Simulation summary

Calculations on Ba<sub>4</sub>Zr<sub>3</sub>O<sub>10</sub> (space group I4/mmm, no. 139) with the RPA on the bulk modulus (on r2SCAN's orbitals) yield a bulk modulus by the RPA of 143.5 GPa.

Calculations on zinc aluminate spinel (space group Fd-3m, no. 227) with the RPA on the bulk modulus (on r2SCAN's orbitals) yield a bulk modulus by the RPA of 214 GPa. Experimentally, it has a bulk modulus of 208.5 GPa (gahnite, adiabatic, Brillouin scattering).

With the RPA on the bulk modulus (on r2SCAN's orbitals), we obtain for Li<sub>3</sub>RhAl<sub>4</sub> (space group I4/mmm, no. 139) a bulk modulus by the RPA of 79 GPa.

With the RPA on the bulk modulus (on r2SCAN's orbitals), we obtain for Li<sub>2</sub>BaGa<sub>2</sub>Ge<sub>2</sub> (space group R-3m, no. 166) a bulk modulus by the RPA of 49.8 GPa.

Calculations on L10 TiGa (space group P4/mmm, no. 123) with the RPA on the bulk modulus (on r2SCAN's orbitals) yield a bulk modulus by the RPA of 125 GPa.

With the RPA on the bulk modulus (on r2SCAN's orbitals), we obtain for Ba2ZnMoO6 (space group Fm-3m) a bulk modulus by the RPA of 143 GPa.

With the RPA on the bulk modulus (on r2SCAN's orbitals), we obtain for Sc6SiS5 (space group C2/m) a bulk modulus by the RPA of 98.5 GPa.

Calculations on gamma-Sr<sub>2</sub>GeSe<sub>4</sub> with the RPA on the bulk modulus (on r2SCAN's orbitals) yield a bulk modulus by the RPA of 33 GPa.